First-principles data

| Compound | Case | Theory | Remark | Result |
|---|---|---|---|---|
| Ta(110) (clean surface) | ordered monolayer of the phosphonic acid C12H24F3O3P (R-PO(OH)2 → RPO3H* + ½ H2, R = 12,12,12-trifluorododecyl), molecular coverage 4.35 nm⁻², 1 per periodic cell | BEEF-vdW on rev-vdW-DF2 geometries | not checked against measurements | reaction energy per molecule relative to the uncoated surface and gas-phase molecules (negative = favorable) -3.57 eV; surface work function prior to functionalisation 5.01 eV |
| bare Ti(0001) | ordered monolayer of the thiol C10H5F17S (R-SH → RS* + ½ H2, R = 1H,1H,2H,2H-perfluorodecyl), 3.37 molecules per nm², 1 per cell | rev-vdW-DF2 | not checked against measurements; r2SCAN+rVV10's magnetism here may be an artefact; without spin, though the layer may be magnetic | reaction energy per molecule relative to the uncoated surface and gas-phase molecules (negative = favorable) -3.34 eV; area-normalized reaction energy with respect to the uncoated substrate and the vapor (negative values favorable) -11.2 eV/nm² |
| Ir(111) (clean surface) | ordered monolayer of the thiol C11H24OS (R-SH → RS* + ½ H2, R = 11-hydroxyundecyl), molecular coverage 3.93 nm⁻², 1 per periodic cell | r2SCAN+rVV10 on rev-vdW-DF2 geometries | not checked against measurements; a thicker slab probably binds a little more strongly | reaction energy per molecule relative to the uncoated surface and gas-phase molecules (negative = favorable) -2.90 eV |
| bare Ag(111) | ordered monolayer of the carboxylic acid C3H6O2 (R-COOH → RCOO* + ½ H2, R = ethyl), 4.63 molecules per nm², 1 per cell | optB88-vdW on rev-vdW-DF2 geometries | not checked against measurements | reaction energy per molecule relative to the uncoated surface and gas-phase molecules (negative = favorable) -0.57 eV |
| Co(0001) (clean surface) | ordered monolayer of the thiol C12H26S (R-SH → RS* + ½ H2, R = dodecyl), molecular coverage 5.44 nm⁻², 2 per periodic cell | rev-vdW-DF2 | not checked against measurements | reaction energy per molecule relative to the uncoated surface and gas-phase molecules (negative = favorable) -2.67 eV; area-normalized reaction energy with respect to the uncoated substrate and the vapor (negative values favorable) -14.5 eV/nm²; surface work function prior to functionalisation 5.23 eV |
| Ni(111) (clean surface) | ordered monolayer of the alkyne C10H18 (R-C≡CH → RCC* + ½ H2, R = octyl), molecular coverage 4.81 nm⁻², 1 per periodic cell | optB88-vdW on rev-vdW-DF2 geometries | not checked against measurements | reaction energy per molecule relative to the uncoated surface and gas-phase molecules (negative = favorable) -2.54 eV |
| clean monoclinic ZrO₂(1̄11) | ordered monolayer of the phosphonic acid C11H23O3P (R-PO(OH)2 → RPO3H* + H*, R = undec-10-enyl, H* on a surface anion), molecular coverage 4.51 nm⁻², 2 per periodic cell | r2SCAN+rVV10 on rev-vdW-DF2 geometries | not checked against measurements; a proton has passed between the heads, so the equation gives their average form | reaction energy per molecule relative to the uncoated surface and gas-phase molecules (negative = favorable) -3.48 eV |
| Au(111) (clean surface) | ordered monolayer of the alcohol C18H38O (R-OH → RO* + ½ H2, R = octadecyl), molecular coverage 3.92 nm⁻², 2 per periodic cell | r2SCAN+rVV10 on rev-vdW-DF2 geometries | not checked against measurements; without the herringbone reconstruction | reaction energy per molecule relative to the uncoated surface and gas-phase molecules (negative = favorable) -0.70 eV; surface work function prior to functionalisation 5.30 eV |